## L12 MnPd₃ in No. 221, (111) surface plane, 8.9-Å-thick slab
HSE06 results
maximum site-projected spin moment: 4.517 μ_B

## lithium hypomanganate in No. 31
PBEsol+U results
maximum site-projected spin moment: 2.016 μ_B

## Sr₂PrSbO₆ in No. 14
r2SCAN results
maximum site-projected spin moment: 1.840 μ_B

## Li₂UBr₆ in No. 12
PBEsol results
maximum site-projected spin moment: 1.919 μ_B